First-principles data

Formula & Space group & Case & Method & Remark & Result \\
\hline
LaRu2SiAs & I4mm & (100) surface, 12.6 Å film & DFT (PBEsol) & - & density of states within about 0.2 eV of the Fermi level 0.518 states/eV per atom \\
famatinite-type Cu$_3$AsSe$_4$ & - & - & TM & - & density of states within about 0.4 eV of the Fermi level 0.367 states/eV per atom \\
(101) Ti$_6$CBi$_2$ surface & I4/mmm & 9.7 Å thick film & WC & - & density of states within about 0.2 eV of the Fermi level 1.226 states/eV per atom \\
(110) Ga$_2$NP surface & Pmc2$_1$ & 6.1 Å thick film & DFT (PBEsol) & - & electron affinity 3.8 eV \\
PdKCsH$_6$ & F$\bar{4}$3m & - & DFT (r2SCAN) & - & energy of formation -0.3 eV/atom \\
Ti$_2$WTa$_3$C$_6$ & P$\bar{1}$ & neutral vacant carbon site (next to 3 Ta and 3 Ti), supercell size: 24 atoms & DFT (r2SCAN) & - & density of states within about 0.4 eV of the Fermi level 0.324 states/eV per atom \\
(100) ZrNiGeAs surface & P4/nmm & 5.6 Å thick film & hybrid DFT (HSE06) & doubtful: it includes the strain energy of another functional's geometry & surface energy 1.9 J/m2 \\
Hf$_3$S$_4$Se$_2$ & - & hafnium-site vanadium in a sheet, 1 out of 12 & r²SCAN+D3(BJ) & - & substitution energy 2.9 eV \\
(111) RuSr$_2$H$_6$ surface & Fm$\bar{3}$m & 13.0 Å thick film & DFT (r2SCAN) & - & electron affinity 0.8 eV \\
Au$_6$CuPd & I4/mmm & - & DFT (PBEsol) & doubtful: it relaxed to a cell whose proportions differ from the given one's by over 8% & density of states within about 0.4 eV of the Fermi level 0.348 states/eV per atom \\
TaMo2CN2 & P-6m2 & (11-20) surface, 5.8 Å film & DFT (r2SCAN) & - & surface energy 3.1 J/m2 \\
(010) Ga$_4$IrFeY$_2$ surface & Amm2 & 8.4 Å thick film & DFT (r2SCAN) & not the ground state & net moment 0.4 μB/atom \\
(100) PdLaGeP surface & P4/nmm & 12.5 Å thick film & DFT (r2SCAN) & - & surface energy 1.2 J/m2 \\
Ru$_3$Nb$_2$Ti & P4/mmm & - & MS0 & doubtful: it includes the strain energy of another functional's geometry & energy of formation -0.5 eV/atom \\
(101) β-CdAg$_2$I$_4$ surface & I$\bar{4}$2m & 17.0 Å thick film & DFT (PBEsol) & - & ionization energy 5.9 eV \\
In$_3$AgAu$_3$Pd$_2$ & P$\bar{6}$2m & neutral silver on the indium site, 27-atom supercell, elemental reference states & PET-OMat-S (machine-learned potential) & - & defect formation energy 0.2 eV \\
(100) NaFrH$_2$ surface & P4/nmm & 9.0 Å thick film & MS-PBEl & doubtful: it includes the strain energy of another functional's geometry & surface energy 0.2 J/m2 \\
(001) Cu$_2$Au$_8$Mn surface & C2/m & 12.1 Å thick film & hybrid DFT (HSE06) & doubtful: the result may have an error that comes from the set-up or the analysis & largest spin moment on one atom 4.479 μB \\
(11$\bar{2}$0) NiPdCo$_4$ surface & P3m1 & 5.1 Å thick film & hybrid DFT (HSE06) & doubtful: it includes the strain energy of another functional's geometry & surface energy 1.7 J/m2 \\
PtTiSi & Pnma & neutral silicon on the platinum site, supercell size: 24 atoms & DFT (PBEsol) & - & calculated gap between filled and empty levels 0.000 eV \\
InGa2AlP4 & Pmm2 & Ge substituting for In, 1 in 4 & PBEsol+D3 & - & calculated widest gap near the Fermi level 0.914 eV; calculated gap between filled and empty levels 0.000 eV \\
(100) Zn$_2$IrTa surface & I$\bar{4}$m2 & 8.3 Å thick film & r²SCAN+D3(BJ)+SOC & - & work function 4.7 eV \\
Cu$_5$Au$_6$ & Immm & gold-site zinc (next to 5 Au and 6 Cu), 1 out of 18 & DFT (LDA) & - & density of states within about 0.4 eV of the Fermi level 0.284 states/eV per atom \\
ordered PbSnSeS$_{0.5}$Te$_{0.5}$ & Pmm2 & - & DFT (r2SCAN) & - & energy of mixing from Pb2Sn2S3Te and Pb2Sn2Se3Te in the Pmm2 structure -3.555 meV/atom \\